crystal  symmetry  case  theory  remark  net moment [μB/atom]
C6H14Cl4CoAs2  P21/c, no. 14  -  r2SCAN+D3(BJ)  -  0.11
Hf3FeIr2  P4/mmm, no. 123  -  SOGGA  doubtful  0.13
SrB2MnO6  R-3, no. 148  spins up-up-down  GGA-PBEsol  -  0.10
MnCo4Ni4  I4/mmm, no. 139  -  HSE  -  1.75